Relaxed structures from a DFT study of a C dangling bond (backed by three Si) near the interface of SiO2 on the polar faces of 4H-SiC (model 3)

They can include metastable forms and reference structures, such as a clean host or a free molecule. Learned potentials proposed many of the starting structures, and made any amorphous part.

A reaction's end (C91H8O62Si119), relaxed in r2SCAN:
280
Lattice="11.0972 0 0 -0.4268 11.089 0 -0.2774 0.1456 26.3739" pbc="T T T"
C 4.128 4.508 0.595
C 3.281 7.49 0.574
C 0.043 0.061 0.721
C 8.034 0.797 0.681
C 5.033 1.537 0.702
C 10.134 3.022 0.725
C 7.139 3.777 0.67
C 1.154 5.23 0.739
C 6.315 6.737 0.707
C 5.523 9.649 0.691
C 1.969 2.199 0.76
C 9.291 5.978 0.788
C 0.337 8.179 0.77
C 8.486 8.984 0.834
C 2.425 10.417 0.836
Si 3.726 2.775 1.239
Si 9.778 1.276 1.271
Si 6.738 2.051 1.313
Si 0.729 3.51 1.335
Si 8.848 4.256 1.315
Si 5.875 5.065 1.252
Si 2.871 5.745 1.253
Si 7.961 7.188 1.308
Si 5.063 7.896 1.27
Si 4.191 10.901 1.294
Si -0.113 6.462 1.359
Si 2.038 8.659 1.36
Si 10.225 9.449 1.375
Si 7.179 10.197 1.401
Si 1.63 0.552 1.615
C 9.732 1.282 3.194
C 6.728 2.03 3.199
C 3.724 2.77 3.164
C 0.748 3.506 3.227
C 8.855 4.244 3.211
C 5.859 4.985 3.179
C 2.887 5.738 3.168
C -0.097 6.467 3.243
C 8.022 7.224 3.224
C 5.002 7.956 3.193
C 2.038 8.672 3.248
C 4.17 10.896 3.2
C 10.17 9.43 3.258
C 7.16 10.174 3.256
C 1.613 0.548 3.403
Si 8.44 2.519 3.832
Si 5.44 3.274 3.811
Si 2.461 4.011 3.822
Si 7.57 5.487 3.824
Si 4.592 6.223 3.816
Si 6.72 8.427 3.841
Si 6.299 0.31 3.853
Si 3.344 1.057 3.881
Si 0.312 1.801 3.901
Si 10.563 4.745 3.853
Si 1.612 6.949 3.86
Si 9.718 7.698 3.866
Si 3.744 9.17 3.854
Si 0.763 9.888 3.93
Si 8.88 10.658 3.868
C 6.3 0.299 5.745
C 8.438 2.515 5.733
C 5.444 3.26 5.718
C 2.463 4.005 5.729
C 7.579 5.478 5.729
C 4.588 6.22 5.723
C 6.721 8.431 5.741
C 3.329 1.049 5.768
C 0.321 1.792 5.782
C 10.573 4.744 5.75
C 1.613 6.955 5.757
C 9.723 7.7 5.764
C 3.737 9.179 5.755
C 0.759 9.904 5.807
C 8.871 10.65 5.761
Si 6.724 2.027 6.349
Si 5.867 4.988 6.343
Si 1.611 0.555 6.399
Si 9.714 1.288 6.38
Si 3.744 2.778 6.365
Si 0.759 3.519 6.38
Si 8.863 4.248 6.352
Si 2.891 5.726 6.369
Si -0.094 6.47 6.382
Si 8.009 7.203 6.361
Si 5.014 7.939 6.365
Si 2.041 8.673 6.403
Si 10.144 9.416 6.407
Si 7.156 10.15 6.367
Si 4.17 10.897 6.382
C 6.723 2.02 8.234
C 8.873 4.249 8.238
C 5.864 4.987 8.235
C 1.606 0.554 8.296
C 9.717 1.281 8.259
C 3.735 2.773 8.25
C 0.763 3.514 8.273
C 2.884 5.725 8.264
C -0.089 6.476 8.277
C 8.015 7.204 8.25
C 5.011 7.934 8.259
C 2.035 8.676 8.297
C 10.146 9.421 8.301
C 7.158 10.142 8.258
C 4.163 10.893 8.266
Si 7.157 3.754 8.836
Si 10.99 0.058 8.929
Si 8.009 0.783 8.863
Si 5.005 1.537 8.872
Si 2.042 2.283 8.916
Si 10.147 3.004 8.874
Si 4.155 4.49 8.886
Si 1.182 5.24 8.91
Si 9.3 5.98 8.879
Si 6.309 6.713 8.867
Si 3.308 7.439 8.919
Si 0.33 8.196 8.943
Si 8.444 8.915 8.918
Si 5.446 9.657 8.884
Si 2.458 10.402 8.916
C 8.003 0.768 10.738
C 7.161 3.753 10.702
C 6.317 6.714 10.749
C -0.114 0.064 10.844
C 4.995 1.534 10.758
C 2.045 2.287 10.828
C 10.148 2.991 10.757
C 4.146 4.489 10.783
C 1.176 5.241 10.814
C 9.318 5.982 10.768
C 3.298 7.433 10.833
C 8.455 8.904 10.836
C 5.443 9.648 10.772
C 2.455 10.405 10.813
C 0.336 8.209 10.867
Si 6.722 2.02 11.288
Si 8.879 4.245 11.312
Si 5.875 4.984 11.31
Si 1.606 0.559 11.441
Si 9.667 1.291 11.429
Si 0.74 3.514 11.413
Si 8.023 7.158 11.437
Si 5.023 7.917 11.393
Si 7.154 10.136 11.39
Si 4.171 10.89 11.393
Si 3.761 2.779 11.467
Si 2.872 5.702 11.475
Si -0.087 6.477 11.464
Si 2.049 8.696 11.492
Si 10.149 9.436 11.515
C 6.716 1.997 13.101
C 8.905 4.255 13.136
C 5.857 4.987 13.129
C 1.607 0.59 13.327
C 0.71 3.518 13.296
C 5.027 7.881 13.271
C 7.139 10.11 13.269
C 4.191 10.883 13.279
C 9.613 1.299 13.359
C 2.865 5.678 13.44
C -0.062 6.488 13.389
C 8.028 7.111 13.368
C 2.08 8.723 13.432
C 3.793 2.782 13.452
C 10.155 9.46 13.483
Si 6.323 0.333 13.777
Si 0.24 1.796 13.847
Si 6.739 8.351 13.849
Si 3.362 1.025 13.919
Si 8.285 2.654 13.865
Si 5.648 3.301 13.896
Si 10.514 4.759 13.886
Si 7.537 5.267 13.886
Si 4.632 6.138 13.868
Si 2.39 3.916 14.043
Si 1.651 6.997 14.038
Si 9.715 7.684 14.021
Si 3.853 9.161 13.966
Si 8.778 10.66 14.002
Si 0.805 9.993 14.069
C 7.165 3.73 15.117
O 6.443 0.547 15.398
O 3.426 0.843 15.546
O 0.096 1.866 15.463
O 10.211 4.817 15.521
O 4.848 5.927 15.484
H 9.701 7.65 15.505
O 6.697 8.241 15.477
O 4.217 9.138 15.604
O 8.456 10.666 15.641
O 2.056 3.639 15.682
O 1.777 7.197 15.68
O 1.011 10.241 15.719
H 7.172 3.724 16.202
Si 1.022 2.647 16.525
Si 5.538 8.731 16.496
Si 7.104 11.082 16.456
Si 2.398 0.165 16.592
Si 10.512 4.873 17.102
Si 4.696 6.03 17.078
Si 1.859 6.749 17.231
O 1.71 1.443 17.344
O 6.29 9.934 17.288
O 7.907 1.168 17.483
O 0.019 3.43 17.525
O 3.161 5.849 17.497
O 0.566 5.891 17.505
O 5.192 7.519 17.514
O 5.49 4.846 17.821
O 2.72 10.522 17.813
O 9.314 5.463 18.029
O 1.841 7.84 18.431
Si 7.588 1.63 18.971
O 7.003 3.132 19.018
Si 5.708 4.074 19.22
Si 9.633 6.243 19.441
O 10.509 7.627 19.43
Si 2.56 10.534 19.419
O 6.536 0.617 19.709
O 4.459 3.146 19.668
Si 0.909 8.201 19.72
O 8.975 1.609 19.805
O 1.15 9.815 19.836
O 3.842 9.656 19.932
O 8.181 6.654 20.006
O 3.022 0.935 20.062
O 10.427 5.148 20.356
O 5.989 5.183 20.364
O 5.877 7.845 20.461
Si 3.823 2.148 20.785
Si 6.775 6.531 20.771
Si 4.761 8.886 20.997
O 1.357 7.622 21.176
Si 6.276 0.55 21.315
Si 9.025 1.71 21.409
O 4.99 1.444 21.679
O 2.914 3.017 21.787
Si 10.341 4.493 21.831
O 5.62 10.071 21.788
O 9.345 3.218 21.851
O 10.137 0.712 22.006
O 7.591 1.19 22.006
O 3.826 8.077 22.018
O 2.746 5.671 22.099
Si 2.457 7.253 22.308
O 7.102 6.431 22.36
O 0.666 4.097 22.462
Si 2.273 4.223 22.652
O 9.644 5.608 22.755
H 6.196 9.21 23.196
O 8.9 9.617 23.233
Si 8.241 5.989 23.417
Si 9.559 11.097 23.441
O 2.022 7.628 23.855
O 6.452 8.824 24.082
O -0.072 11.095 24.095
O 2.702 4.164 24.221
O 8.614 7.271 24.323
O 7.777 4.878 24.445
Si 8.13 8.761 24.353
O 9.011 0.775 24.457
O 5.279 4.106 24.596
O 7.178 2.439 24.666
O 4.051 6.383 24.694
O 4.008 9.081 24.66
O 5.915 11.149 24.685
Si 3.926 4.814 25.11
Si 3.182 7.707 25.057
Si 7.595 1.004 25.216
Si 6.759 3.886 25.202
Si 5.342 9.741 25.246
Si 0.86 0.427 25.565
O 1.386 1.996 25.705
O 8.249 9.451 25.77
O 1.776 10.571 25.776
H 4.758 1.672 25.976
H 9.891 3.196 26
H 0.821 5.363 26.013
H 0.075 8.321 26.045
H 9.045 6.118 26.074

A reaction's end (C91H8O62Si119), relaxed in r2SCAN:
280
Lattice="11.0972 0 0 -0.4268 11.089 0 -0.2774 0.1456 26.3739" pbc="T T T"
C 4.136 4.5 0.581
C 3.27 7.484 0.581
C 0.034 0.048 0.74
C 8.029 0.782 0.674
C 5.033 1.528 0.694
C 1.962 2.184 0.745
C 10.133 3.006 0.729
C 7.15 3.776 0.682
C 1.155 5.218 0.74
C 6.317 6.714 0.728
C 5.507 9.64 0.67
C 9.298 5.963 0.789
C 0.334 8.172 0.787
C 8.502 8.97 0.829
C 2.415 10.41 0.833
Si 3.722 2.762 1.223
Si 9.773 1.257 1.276
Si 6.737 2.022 1.318
Si 0.732 3.497 1.336
Si 8.866 4.248 1.331
Si 5.869 5.065 1.272
Si 2.872 5.742 1.25
Si 7.965 7.18 1.308
Si 5.062 7.895 1.262
Si 4.193 10.876 1.278
Si -0.107 6.456 1.366
Si 2.035 8.654 1.37
Si 10.222 9.436 1.403
Si 7.167 10.168 1.371
Si 1.627 0.542 1.614
C 9.73 1.273 3.197
C 6.729 2.021 3.197
C 3.724 2.761 3.154
C 0.749 3.497 3.226
C 8.857 4.235 3.215
C 5.86 4.97 3.187
C 2.889 5.728 3.166
C -0.094 6.458 3.248
C 8.027 7.215 3.226
C 5.004 7.946 3.192
C 7.164 10.16 3.24
C 4.169 10.888 3.193
C 2.04 8.666 3.256
C 10.177 9.424 3.279
C 1.615 0.542 3.403
Si 6.301 0.293 3.844
Si 8.441 2.508 3.835
Si 5.438 3.262 3.812
Si 2.464 4.003 3.82
Si 7.572 5.481 3.827
Si 4.593 6.218 3.817
Si 6.722 8.419 3.837
Si 3.346 1.048 3.876
Si 0.313 1.791 3.902
Si 10.569 4.737 3.858
Si 1.616 6.942 3.862
Si 9.722 7.692 3.873
Si 3.748 9.163 3.853
Si 0.768 9.883 3.939
Si 8.878 10.647 3.868
C 6.303 0.293 5.739
C 8.439 2.51 5.734
C 5.445 3.252 5.717
C 2.466 3.999 5.727
C 7.581 5.473 5.731
C 4.59 6.215 5.723
C 6.724 8.426 5.739
C 3.331 1.045 5.766
C 0.323 1.786 5.782
C 10.576 4.738 5.752
C 1.616 6.949 5.759
C 9.726 7.694 5.769
C 3.741 9.174 5.755
C 0.763 9.9 5.814
C 8.871 10.645 5.762
Si 6.725 2.02 6.348
Si 5.869 4.982 6.343
Si 1.614 0.551 6.4
Si 9.715 1.282 6.381
Si 3.745 2.772 6.365
Si 0.762 3.513 6.38
Si 8.866 4.243 6.354
Si 2.893 5.72 6.369
Si -0.091 6.465 6.385
Si 8.011 7.199 6.362
Si 5.017 7.935 6.365
Si 2.045 8.669 6.405
Si 10.147 9.413 6.409
Si 7.158 10.145 6.366
Si 4.173 10.893 6.38
C 6.725 2.018 8.233
C 8.875 4.247 8.238
C 5.867 4.984 8.234
C 1.61 0.553 8.297
C 9.72 1.279 8.259
C 3.738 2.771 8.25
C 0.766 3.512 8.273
C 2.887 5.723 8.264
C -0.086 6.474 8.278
C 8.017 7.202 8.251
C 5.014 7.933 8.259
C 2.039 8.674 8.298
C 10.149 9.419 8.303
C 7.16 10.14 8.258
C 4.167 10.892 8.265
Si 7.159 3.753 8.835
Si 10.993 0.057 8.93
Si 8.012 0.781 8.863
Si 5.008 1.536 8.872
Si 2.045 2.282 8.917
Si 10.15 3.003 8.873
Si 4.157 4.489 8.886
Si 1.185 5.238 8.91
Si 9.303 5.979 8.879
Si 6.312 6.711 8.867
Si 3.311 7.438 8.92
Si 0.333 8.195 8.944
Si 8.446 8.915 8.919
Si 5.449 9.657 8.884
Si 2.463 10.401 8.917
C 8.005 0.771 10.739
C 7.163 3.755 10.701
C 6.32 6.716 10.749
C -0.11 0.066 10.844
C 4.998 1.536 10.759
C 2.048 2.289 10.828
C 10.151 2.993 10.756
C 4.148 4.49 10.783
C 1.178 5.242 10.812
C 9.32 5.984 10.767
C 3.302 7.434 10.834
C 8.457 8.907 10.838
C 5.447 9.652 10.773
C 2.46 10.407 10.816
C 0.34 8.211 10.867
Si 6.725 2.023 11.288
Si 8.882 4.248 11.31
Si 5.877 4.987 11.309
Si 1.61 0.56 11.441
Si 9.67 1.294 11.428
Si 0.743 3.516 11.411
Si 8.026 7.161 11.437
Si 5.027 7.922 11.392
Si 7.157 10.141 11.393
Si 4.177 10.894 11.397
Si 3.764 2.781 11.468
Si 2.874 5.704 11.473
Si -0.084 6.48 11.461
Si 2.053 8.698 11.493
Si 10.152 9.439 11.516
C 6.72 2.005 13.101
C 8.908 4.26 13.134
C 5.859 4.994 13.129
C 1.611 0.593 13.326
C 0.714 3.522 13.294
C 5.032 7.891 13.268
C 7.144 10.118 13.274
C 4.198 10.892 13.286
C 9.617 1.305 13.357
C 2.866 5.683 13.438
C -0.06 6.492 13.383
C 8.03 7.117 13.369
C 2.085 8.727 13.435
C 3.795 2.788 13.455
C 10.158 9.465 13.482
Si 6.332 0.344 13.788
Si 0.244 1.799 13.843
Si 3.365 1.03 13.923
Si 8.288 2.661 13.864
Si 5.651 3.308 13.896
Si 10.518 4.763 13.879
Si 7.54 5.273 13.885
Si 4.633 6.15 13.857
Si 6.744 8.36 13.851
Si 2.392 3.921 14.044
Si 1.65 7.001 14.035
Si 9.719 7.688 14.019
Si 3.859 9.169 13.969
Si 8.785 10.666 14.005
Si 0.808 9.997 14.068
C 7.169 3.738 15.115
O 6.471 0.578 15.409
O 3.425 0.847 15.549
O 0.099 1.865 15.458
O 10.219 4.826 15.512
O 4.842 5.966 15.473
H 9.708 7.652 15.503
O 6.708 8.261 15.48
O 4.229 9.155 15.606
O 8.473 10.682 15.646
O 2.052 3.645 15.684
O 1.755 7.194 15.679
O 1.01 10.246 15.718
H 7.176 3.735 16.201
Si 1.019 2.647 16.523
Si 5.553 8.758 16.5
Si 7.131 11.111 16.471
Si 2.396 0.168 16.594
Si 10.512 4.871 17.093
Si 4.697 6.066 17.064
Si 1.848 6.755 17.23
O 1.709 1.448 17.346
O 6.307 9.961 17.292
O 7.967 1.186 17.507
O 0.001 3.422 17.517
O 0.578 5.865 17.521
O 3.169 5.883 17.499
O 5.21 7.544 17.517
O 5.498 4.865 17.768
O 2.711 10.517 17.813
O 9.304 5.473 18.002
O 1.807 7.852 18.421
Si 7.626 1.698 18.979
O 7.017 3.192 18.985
Si 5.691 4.095 19.167
Si 9.61 6.228 19.425
Si 2.558 10.52 19.422
O 10.497 7.6 19.453
O 4.443 3.153 19.58
O 6.574 0.691 19.707
Si 0.897 8.202 19.725
O 1.135 9.816 19.84
O 8.996 1.744 19.855
O 3.821 9.626 19.927
O 8.158 6.636 19.998
O 3.029 0.931 20.053
O 10.377 5.08 20.318
O 5.925 5.216 20.314
O 5.874 7.884 20.506
Si 3.818 2.177 20.726
Si 6.732 6.543 20.738
Si 4.766 8.946 21.047
O 1.349 7.613 21.174
Si 6.265 0.617 21.307
Si 9.019 1.731 21.463
O 4.999 1.553 21.646
O 2.898 3.064 21.705
Si 10.381 4.505 21.818
O 5.58 10.173 21.75
O 10.073 0.652 22.022
O 7.558 1.291 22.023
O 9.375 3.226 22.025
O 3.809 8.133 22.049
O 2.787 5.71 22.098
O 7.078 6.342 22.328
Si 2.458 7.288 22.316
O 0.701 4.152 22.462
Si 2.32 4.256 22.623
O 9.697 5.68 22.701
Si 8.283 6.052 23.318
O 8.789 9.554 23.273
Si 9.487 11.013 23.457
H 8.353 3.868 23.748
O 1.979 7.631 23.856
O -0.14 11.033 24.114
O 2.78 4.144 24.183
O 7.952 4.633 24.222
O 8.974 0.787 24.441
O 8.514 7.197 24.374
O 6.404 8.681 24.407
Si 8.002 8.724 24.434
O 5.361 4.272 24.559
O 7.132 2.421 24.675
O 4.017 6.426 24.694
O 3.92 9.134 24.684
O 5.896 11.13 24.68
Si 3.94 4.865 25.102
Si 3.141 7.75 25.059
Si 7.561 0.957 25.213
Si 5.353 9.671 25.192
Si 6.721 3.841 25.259
Si 0.82 0.395 25.567
O 1.353 1.973 25.694
O 8.498 9.415 25.787
O 1.742 10.553 25.78
H 4.758 1.642 25.969
H 9.904 3.172 26.005
H 0.822 5.358 26.014
H 9.072 6.115 26.076
H 0.059 8.33 26.062

A reaction's end (C91H8O62Si119), relaxed in HSE06:
280
Lattice="11.0972 0 0 -0.4268 11.089 0 -0.2774 0.1456 26.3739" pbc="T T T"
C 4.123 4.505 0.611
C 3.28 7.488 0.588
C 0.041 0.062 0.739
C 8.033 0.795 0.701
C 5.03 1.536 0.722
C 10.132 3.022 0.746
C 7.136 3.776 0.688
C 6.312 6.736 0.729
C 5.521 9.647 0.711
C 1.965 2.196 0.774
C 1.151 5.229 0.758
C 9.287 5.979 0.806
C 0.335 8.178 0.787
C 8.484 8.98 0.843
C 2.419 10.419 0.842
Si 9.776 1.277 1.292
Si 6.736 2.05 1.331
Si 3.722 2.772 1.259
Si 8.845 4.256 1.334
Si 5.869 5.063 1.269
Si 2.869 5.745 1.27
Si 7.958 7.187 1.332
Si 5.059 7.894 1.289
Si 4.187 10.9 1.311
Si 0.728 3.509 1.357
Si -0.116 6.462 1.377
Si 2.036 8.66 1.374
Si 10.222 9.448 1.391
Si 7.178 10.194 1.418
Si 1.629 0.551 1.634
C 9.73 1.281 3.21
C 6.726 2.029 3.214
C 3.722 2.769 3.179
C 0.746 3.506 3.244
C 8.852 4.243 3.225
C 5.856 4.983 3.192
C 2.885 5.738 3.181
C 8.019 7.223 3.241
C 4.998 7.956 3.207
C 4.167 10.895 3.213
C -0.099 6.467 3.258
C 2.037 8.673 3.26
C 10.167 9.43 3.271
C 7.158 10.173 3.27
C 1.611 0.547 3.42
Si 8.438 2.518 3.844
Si 5.437 3.273 3.823
Si 2.46 4.011 3.835
Si 7.567 5.486 3.836
Si 4.59 6.223 3.827
Si 6.297 0.309 3.864
Si 3.343 1.057 3.893
Si 0.31 1.801 3.914
Si 10.561 4.745 3.866
Si 1.61 6.949 3.87
Si 9.716 7.698 3.878
Si 6.717 8.427 3.853
Si 3.742 9.171 3.866
Si 0.761 9.887 3.941
Si 8.878 10.657 3.88
C 8.437 2.514 5.741
C 5.442 3.259 5.725
C 2.462 4.005 5.737
C 7.577 5.478 5.737
C 4.586 6.22 5.73
C 6.719 8.431 5.748
C 6.298 0.299 5.752
C 3.328 1.049 5.777
C 0.32 1.792 5.791
C 10.572 4.745 5.758
C 1.612 6.955 5.764
C 9.721 7.701 5.772
C 3.736 9.179 5.762
C 0.758 9.903 5.815
C 8.87 10.65 5.769
Si 5.865 4.988 6.347
Si 1.61 0.555 6.404
Si 9.713 1.287 6.385
Si 6.722 2.027 6.353
Si 3.742 2.779 6.37
Si 0.758 3.519 6.386
Si 8.862 4.248 6.356
Si 2.89 5.726 6.374
Si -0.095 6.47 6.387
Si 8.008 7.203 6.364
Si 5.012 7.939 6.37
Si 2.04 8.673 6.409
Si 10.143 9.416 6.413
Si 7.155 10.149 6.371
Si 4.169 10.897 6.387
C 6.722 2.02 8.235
C 8.873 4.249 8.239
C 5.863 4.987 8.236
C 1.606 0.554 8.298
C 9.717 1.281 8.26
C 3.734 2.774 8.252
C 0.763 3.515 8.275
C 2.883 5.726 8.265
C -0.088 6.477 8.278
C 8.015 7.204 8.25
C 5.01 7.935 8.26
C 2.035 8.676 8.299
C 10.146 9.421 8.304
C 7.158 10.141 8.259
C 4.163 10.893 8.268
Si 7.157 3.755 8.832
Si 10.99 0.058 8.929
Si 8.009 0.782 8.86
Si 5.004 1.538 8.87
Si 2.042 2.284 8.916
Si 10.147 3.004 8.871
Si 4.153 4.491 8.884
Si 1.182 5.241 8.909
Si 9.301 5.98 8.876
Si 6.309 6.713 8.863
Si 3.307 7.439 8.919
Si 0.33 8.197 8.943
Si 8.444 8.915 8.917
Si 5.445 9.657 8.882
Si 2.458 10.403 8.916
C 8.003 0.768 10.732
C 7.162 3.754 10.695
C 6.318 6.715 10.741
C -0.114 0.066 10.839
C 4.994 1.534 10.753
C 2.046 2.289 10.825
C 10.149 2.991 10.75
C 4.144 4.489 10.778
C 1.176 5.242 10.809
C 9.32 5.983 10.761
C 3.298 7.433 10.829
C 8.456 8.904 10.831
C 5.443 9.649 10.767
C 2.455 10.406 10.81
C 0.337 8.21 10.863
Si 6.722 2.02 11.274
Si 8.881 4.246 11.3
Si 5.874 4.985 11.295
Si 1.607 0.56 11.433
Si 9.666 1.293 11.421
Si 0.739 3.516 11.404
Si 8.024 7.157 11.427
Si 5.024 7.917 11.383
Si 7.155 10.137 11.38
Si 4.172 10.891 11.386
Si 3.762 2.779 11.463
Si 2.872 5.703 11.469
Si -0.086 6.479 11.457
Si 2.05 8.697 11.487
Si 10.15 9.438 11.508
C 6.717 1.997 13.084
C 8.909 4.256 13.121
C 5.857 4.989 13.111
C 1.608 0.593 13.316
C 9.61 1.304 13.349
C 0.71 3.522 13.285
C 5.029 7.88 13.257
C 7.142 10.109 13.255
C 4.193 10.884 13.271
C 3.798 2.784 13.443
C 2.864 5.679 13.43
C -0.06 6.491 13.377
C 8.029 7.106 13.352
C 2.083 8.725 13.424
C 10.157 9.463 13.469
Si 6.328 0.333 13.764
Si 0.239 1.8 13.831
Si 8.283 2.658 13.845
Si 6.743 8.349 13.829
Si 3.363 1.026 13.909
Si 5.652 3.303 13.874
Si 10.515 4.764 13.876
Si 7.538 5.265 13.864
Si 4.633 6.137 13.852
Si 2.391 3.916 14.028
Si 1.651 7 14.028
Si 9.715 7.686 14.002
Si 3.858 9.161 13.953
Si 8.78 10.661 13.986
Si 0.807 9.997 14.056
C 7.165 3.733 15.088
O 6.458 0.551 15.382
O 0.094 1.873 15.444
O 3.424 0.841 15.534
O 10.212 4.832 15.51
O 4.851 5.922 15.466
H 9.696 7.656 15.485
O 6.71 8.237 15.454
O 4.232 9.131 15.587
O 8.463 10.666 15.623
O 2.054 3.639 15.663
O 1.769 7.201 15.669
O 1.01 10.249 15.704
H 7.168 3.726 16.173
Si 7.114 11.078 16.438
Si 1.019 2.653 16.503
Si 5.554 8.723 16.473
Si 2.392 0.172 16.579
Si 10.518 4.883 17.09
Si 4.702 6.029 17.057
Si 1.86 6.76 17.22
O 1.706 1.452 17.323
O 6.302 9.927 17.262
O 7.917 1.155 17.475
O 0.017 3.436 17.502
O 0.579 5.886 17.498
O 3.169 5.873 17.48
O 5.217 7.511 17.489
O 5.481 4.835 17.799
O 2.704 10.534 17.808
O 9.329 5.474 18.025
O 1.833 7.843 18.425
Si 7.593 1.624 18.958
O 7.001 3.123 18.992
Si 5.711 4.07 19.197
Si 9.634 6.253 19.438
O 10.516 7.63 19.434
Si 2.559 10.539 19.415
O 6.541 0.618 19.698
O 4.464 3.151 19.66
Si 0.915 8.204 19.721
O 8.976 1.601 19.797
O 1.156 9.815 19.839
O 3.842 9.66 19.922
O 8.181 6.676 19.987
O 3.024 0.94 20.058
O 6.005 5.185 20.328
O 10.408 5.159 20.366
O 5.872 7.843 20.467
Si 3.826 2.155 20.775
Si 6.779 6.531 20.755
Si 4.761 8.894 20.99
O 1.366 7.624 21.176
Si 6.277 0.556 21.299
Si 9.03 1.697 21.4
O 4.994 1.45 21.663
O 2.923 3.03 21.777
O 9.379 3.195 21.839
Si 10.346 4.488 21.831
O 5.622 10.079 21.774
O 10.121 0.685 22.011
O 7.588 1.201 21.989
O 3.823 8.096 22.015
O 2.759 5.683 22.107
O 7.111 6.405 22.339
Si 2.464 7.263 22.311
O 0.68 4.113 22.449
Si 2.285 4.232 22.648
O 9.638 5.575 22.777
H 6.203 9.224 23.21
O 8.931 9.6 23.267
Si 8.231 5.973 23.416
Si 9.557 11.092 23.456
O 2.038 7.632 23.86
O 6.461 8.846 24.092
O -0.078 11.127 24.115
O 2.707 4.163 24.217
O 8.597 7.258 24.317
Si 8.135 8.752 24.37
O 8.99 0.754 24.465
O 7.754 4.877 24.451
O 5.271 4.091 24.621
O 7.18 2.437 24.69
O 4.048 6.373 24.714
O 4.019 9.07 24.68
O 5.903 11.154 24.716
Si 3.92 4.806 25.124
Si 3.189 7.7 25.07
Si 7.588 1.001 25.237
Si 6.752 3.882 25.22
Si 5.345 9.739 25.267
Si 0.856 0.438 25.587
O 1.385 2.002 25.74
O 8.236 9.423 25.795
O 1.769 10.584 25.802
H 4.755 1.672 25.999
H 9.89 3.195 26.023
H 0.818 5.359 26.035
H 9.035 6.124 26.091
H 0.073 8.32 26.064
